At the RPBE//rev-vdW-DF2 level, the reaction Ru(CH3)(CO)2* → Ru(CH3)(CO)* + CO* on Ru(0001) shows an intrinsic activation energy of the surface step, from the adsorbed reactant of 0.12 eV.

At the RPBE//rev-vdW-DF2 level, the reaction SiH3F* → SiH3* + F* on Mo(110) (remark: it probably has a faster way to split) shows an intrinsic activation energy of the surface step, from the adsorbed reactant of 1.49 eV and an apparent activation barrier, referenced to the gas-phase reactant of -0.37 eV.